First-principles data

compound	symmetry	experiment	functional	result
spinel V2FeO4	-	a = 8.47 Å (spinel)	AM05	lattice parameter along the a axis 8.294 Å
CsCl-type cesium bromide	-	zone-centre LO phonon 113 cm⁻¹ (CsCl type)	r2SCAN0	highest Γ-point phonon frequency including LO-TO splitting 111 cm-1; ωLO(q → 0) 111 cm-1
zinc tin antimonide	I-42d, #122	-	HSE06+D3	formation enthalpy -0.05 eV/atom
Ti3GeC2	P63/mmc	-	MS2	atomic volume 12.2 Å³/atom